Calculations on tetragonal La2IrCuSb4 (space group P-4m2) with DFT-PBEsol yield a DOS near EF (about ±0.2 eV) of 0.645 states/eV per atom.
Calculations on NaNbN2 (space group R-3m) (+2% uniaxial strain along [1-100]) with optB88-vdW yield a mean atomic volume of 12 A^3/atom.
With DFT-r2SCAN, we obtain for indium monotelluride-II (remark: without LO-TO splitting) a highest-frequency Γ mode without LO–TO splitting of 81 cm⁻¹.
Calculations on tetragonal Pb2SnGeF8 (space group P4mm) (same cell size and shape as Ca2SnGeF8) with HSE06@PBE yield a calculated band gap of 4.2 eV.
With rSCAN, we obtain for Li2NiTiS4 (space group P2/m) a magnetization M of 0.2 μ_B/atom.
With DFT-PBE, we obtain for orthorhombic WMoO6 (space group Amm2) (P = 6 GPa) a unit-cell edge length a of 7.399 angstrom, a cell parameter along the b axis of 5.462 angstrom, a c of 5.487 angstrom, a mass per unit volume of 5.628 g cm⁻³, a nearest-neighbor distance averaged over all atoms of 1.796 angstrom and a smallest first-neighbour distance of oxygen of 1.739 angstrom.
With DFT-r2SCAN, we obtain for orthorhombic HfZrW2Mo2 (space group Imm2) (P = 9 GPa) a unit-cell edge length a of 5.275 angstrom, a cell parameter along the b axis of 5.326 angstrom, a c of 7.495 angstrom, a mass per unit volume of 13.08 g cm⁻³, a nearest-neighbor distance averaged over all atoms of 2.795 angstrom and a smallest first-neighbour distance of tungsten of 2.650 angstrom.
Calculations on orthorhombic Hf3ZrN2 (space group Amm2) (+2.4% strain along the [001] axis, no transverse cell relaxation) with DFT-PBEsol yield a calculated band gap of 0.0 eV.
Calculations on PbCdSSe (space group P63mc) (-0.75% uniaxial strain along [0001]) with DFT-PBE yield a lowest ω_opt(Γ) (< 0 if imaginary) of 11.29 cm⁻¹.
With PBE+U, we obtain for rhombohedral La2PbZrO6 (space group R-3) a lowest ω_opt(Γ) (< 0 if imaginary) of 72.24 cm⁻¹.
Measurements on unstrained Y2O3 (cubic, Ia-3) find a band gap of 5.6 eV. Calculations on rhombohedral Y2O3 (yttrium oxide) (space group R-3c) (same cell size and shape as In2O3) with DFT-PBEsol yield a calculated min. direct gap of 4.969 eV.
Calculations on monoclinic HfTiO4 (hafnium titanate) (space group C2/m) with DFT-r2SCAN (remark: doubtful) yield a mh* (harmonic average over directions) of 1.998 m0.
Calculations on tetragonal Fe4CoPtNi2 (space group P4/mmm) with DFT-PBEsol yield a DOS near EF (about ±0.2 eV) of 0.914 states/eV per atom, a spin polarization near the Fermi level of -27.36 % and a largest atomic spin magnetic moment of 2.603 μ_B.
With mBJ, we obtain for Pb2HfTiO6 (space group Fm-3m) (-1.2% uniaxial strain along [110]) (remark: doubtful) a mh* (harmonic average over directions) of 0.549 m0.
With DFT-PBEsol, we obtain for trigonal Ta2V3MoC6 (space group P3m1) a mass per unit volume of 9.687 g cm⁻³, a nearest-neighbor distance averaged over all atoms of 2.117 angstrom, a unit-cell edge length a of 3.034 angstrom, a c of 14.68 angstrom and an average of the 6 shortest interatomic distances from the V site of 2.100 angstrom.
With PBE0, we obtain for Ag2GaVTe4 (space group I-4) a magnetization M of 0.2 μ_B/atom.
Calculations on TiWSi4 (space group F222) with DFT-PBE yield a formation energy of -0.4 eV atom⁻¹.
With DFT-PBE, we obtain for tetragonal RhNi2AgAl4 (space group P4/mmm) a DOS near EF (about ±0.2 eV) of 0.430 states/eV per atom.
With DFT-PBE, we obtain for orthorhombic TaNbP2 (space group Pmm2) a mean atomic volume of 16 A^3/atom.
With GFN1-xTB (tight binding), we obtain for rhombohedral Ga3AlO6 (space group R3) (+1% biaxial strain parallel to (0001)) a mean atomic volume of 10 A^3/atom.
Calculations on CsK2V2F9 (space group P63/mmc) with PBE+U yield a unit-cell edge length a of 6.213 angstrom and a c of 14.94 angstrom.
Calculations on orthorhombic GeSi2O6 (space group C222) (+1.6% strain along the [001] axis, no transverse cell relaxation) with PET-OMat-S (machine-learned potential) yield an E(ε) − E(0) of 1.982 meV/atom and a uniaxial normal stress (compression negative) of 2.643 GPa.
With DFT-PBE, we obtain for rhombohedral Fe5Pd3Pt2 (space group R-3m) (same cell size and shape as Fe5Mn3Pt2) a DOS near EF (about ±0.2 eV) of 1.208 states/eV per atom, a spin polarization near the Fermi level of -81.47 % and a largest atomic spin magnetic moment of 2.942 μ_B.
Calculations on W2GeSi3 (space group Cmmm) (at 5 GPa) with PET-OMAD-S (machine-learned potential) yield a mean atomic volume of 13 A^3/atom.